{"compound": "a Si dangling bond (backed by three N) near the interface of Si3N4 on the polar faces of GaN", "system": "1.0 Å into the amorphous Si3N4 from interface 2, the N face, (000-1), of GaN against Si3N4, total charge 0, reaction: Si• + HF → Si-F + H", "method": "RPBE", "remark": "one path at one site in one model; the released atom ends up bonded, not free; the top is that of the reactants' approach, before the bond breaks; not checked against measurements", "energy of the transition state with respect to the neutral dangling bond plus free HF [eV]": 0.62}